Computed values

| crystal | space group | system | functional | largest atomic magnetic moment from PBEsol+U+V [Bohr magnetons] |
|---|---|---|---|---|
| O4-LCO | - | element: Co | PBEsol+U+V (U and V by linear response) | 0.00 |
| Ag2MnZrS4 | No. 6 | element: Mn | PBEsol+U+V (U and V by linear response) | 4.37 |
| zinc-blende cobalt(II) oxide | - | element: Co | PBEsol+U+V (U and V by linear response) | 2.44 |